Crystal  Symmetry  Theory  Remark  Energy of mixing from ScPS4 and ScAsS4 in the P-1 structure [meV/atom]
Sc2AsPS8  P1  sX-LDA  doubtful: it includes the strain energy of another functional's geometry  1.105